Calculated properties

Task: estimate the optB88-vdW//rev-vdW-DF2 result for the reaction MoOCl* → MoCl* + O* on Si-terminated tetragonal MoSi2(112) (remark: the same calculation in rev-vdW-DF2 missed its lab check).
Answer: activation barrier from the adsorbed reactant 1.00 eV